DFT results

Formula  Space group  Method  Result
ZrFeAl4  Pmma  DFT-r2SCAN  first-neighbor distance r(Fe–Al) 2.30 Å; first-neighbor distance r(Zr–Fe) 2.64 Å
Ca<sub>2</sub>Ni<sub>2</sub>GeSi  No. 99  DFT-r2SCAN  first-neighbor distance r(Ni–Si) 2.33 Å; first-neighbor distance r(Ni–Ge) 2.41 Å; first-neighbor distance r(Ca–Ni) 2.94 Å
Zr3NiRhAuAl3  P-6  DFT-r2SCAN  first-neighbor distance r(Ni–Al) 2.47 Å; first-neighbor distance r(Zr–Rh) 2.73 Å; first-neighbor distance r(Au–Al) 2.74 Å
VF<sub>3</sub>  No. 88  r²SCAN+U  first-neighbor distance r(V–F) 1.91 Å
Sr<sub>2</sub>TiS<sub>8</sub>O<sub>28</sub>  No. 14  DFT-r2SCAN  first-neighbor distance r(S–O) 1.42 Å; first-neighbor distance r(Ti–O) 1.93 Å; first-neighbor distance r(Sr–O) 2.54 Å
V<sub>4</sub>MoMn<sub>5</sub>  No. 123  DFT-r2SCAN  first-neighbor distance r(V–Mn) 2.56 Å; first-neighbor distance r(Mo–Mn) 2.65 Å
C32H24N2O2  P-1  r²SCAN+rVV10  first-neighbor distance r(C–H) 1.08 Å; first-neighbor distance r(C–O) 1.23 Å; nearest-neighbour C–C distance 1.38 Å; first-neighbor distance r(C–N) 1.39 Å
NiInHfS<sub>3</sub>  No. 2  DFT-r2SCAN  first-neighbor distance r(Ni–S) 2.26 Å; first-neighbor distance r(Hf–S) 2.53 Å; first-neighbor distance r(In–S) 3.03 Å
MgPd<sub>2</sub>Ga<sub>4</sub>  No. 136  DFT-r2SCAN  first-neighbor distance r(Pd–Ga) 2.51 Å; first-neighbor distance r(Mg–Pd) 2.83 Å
BaPdSb  No. 194  r²SCAN+rVV10  first-neighbor distance r(Pd–Sb) 2.64 Å; first-neighbor distance r(Ba–Pd) 3.61 Å
CuLi6B4O10  #2  r²SCAN+U  first-neighbor distance r(B–O) 1.34 Å; first-neighbor distance r(Li–O) 1.89 Å; first-neighbor distance r(Cu–O) 1.95 Å
Na<sub>2</sub>YNpO<sub>6</sub>  No. 14  DFT-r2SCAN  first-neighbor distance r(Np–O) 2.01 Å; first-neighbor distance r(Y–O) 2.24 Å; first-neighbor distance r(Na–O) 2.37 Å
C12H23N2P  Cmc21  r²SCAN+rVV10  first-neighbor distance r(H–N) 1.02 Å; first-neighbor distance r(C–H) 1.08 Å; first-neighbor distance r(C–N) 1.17 Å; nearest-neighbour C–C distance 1.37 Å; first-neighbor distance r(P–N) 1.73 Å
Sc<sub>3</sub>AlO<sub>6</sub>  No. 148  DFT-r2SCAN  first-neighbor distance r(Al–O) 1.90 Å; first-neighbor distance r(Sc–O) 2.05 Å
Y<sub>3</sub>Zn<sub>3</sub>Al<sub>2</sub>  No. 63  DFT-r2SCAN  first-neighbor distance r(Zn–Al) 2.56 Å; first-neighbor distance r(Y–Zn) 3.07 Å
Sr<sub>2</sub>In<sub>2</sub>Al  No. 12  DFT-r2SCAN  first-neighbor distance r(In–Al) 2.84 Å; first-neighbor distance r(Sr–In) 3.40 Å
Rb<sub>2</sub>Cd<sub>2</sub>InCl<sub>7</sub>  No. 139  r²SCAN+rVV10  first-neighbor distance r(Cd–Cl) 2.56 Å; first-neighbor distance r(Rb–Cl) 3.22 Å; first-neighbor distance r(In–Cl) 3.57 Å
Zr<sub>2</sub>Ni<sub>4</sub>GaAl  No. 164  DFT-r2SCAN  first-neighbor distance r(Ni–Al) 2.44 Å; first-neighbor distance r(Ni–Ga) 2.44 Å; first-neighbor distance r(Zr–Ni) 2.69 Å
Zr4RhN2  Cmcm  DFT-r2SCAN  first-neighbor distance r(Zr–N) 2.27 Å; first-neighbor distance r(Zr–Rh) 2.62 Å
La<sub>2</sub>Ag<sub>3</sub>AuGa<sub>4</sub>  No. 115  DFT-r2SCAN  first-neighbor distance r(Ag–Ga) 2.54 Å; first-neighbor distance r(Au–Ga) 2.63 Å; first-neighbor distance r(La–Ga) 3.39 Å
PbRe<sub>2</sub>O<sub>8</sub>  No. 157  DFT-r2SCAN  first-neighbor distance r(Re–O) 1.71 Å; first-neighbor distance r(Pb–O) 2.45 Å
Y<sub>5</sub>CoIn<sub>2</sub>  No. 55  DFT-r2SCAN  first-neighbor distance r(Y–Co) 2.83 Å; first-neighbor distance r(Y–In) 3.14 Å
Sr<sub>12</sub>InGa<sub>6</sub>  No. 204  DFT-r2SCAN  nearest-neighbour Ga–Ga distance 2.49 Å; first-neighbor distance r(Sr–Ga) 3.23 Å; first-neighbor distance r(Sr–In) 3.92 Å
Cs2YbFe(CN)6  Fm-3m  DFT-r2SCAN  first-neighbor distance r(C–N) 1.17 Å; first-neighbor distance r(Fe–C) 1.87 Å; first-neighbor distance r(Yb–N) 2.37 Å; first-neighbor distance r(Cs–N) 3.84 Å